With DFT (LDA), we obtain for the antipolar o-phase of HfO₂ with space group P 2_1/b 2_1/c 2_1/a (Pbca) (in-plane lattice fixed to the polar phase's (101) plane at -2% biaxial strain, most stable orientation of this phase) (remark: not checked against measurements) an energy above the polar Pca2_1 film of -27.7 meV per formula unit. With ωB97M-V/SMD//B3LYP-D4, we obtain for the SiF₃-Si(SiH₃)₃ + CH3CO3H reaction (aqueous Si-Si oxidation, cluster model of Si) (multistep oxidation in 1 M etchant with 3 extra explicit solvent waters) (remark: this method missed its lab check) an electronic complexation energy (reactant complex minus separated reactants) of -34.5 kJ mol⁻¹, an electronic energy of the first transition state (Si–O bond formation with hydrogen transfer) with respect to the isolated reactants of -21.4 kJ mol⁻¹, an adduct-intermediate electronic energy measured from the reactants at infinite separation of -43.9 kJ mol⁻¹, an electronic energy of the second transition state relative to the separated reactants (Si-O forms, Si-Si breaks, O-O breaks and H transfer) of -15.7 kJ/mol and an electronic energy of the product complex relative to the isolated reactants of -566.8 kJ mol⁻¹.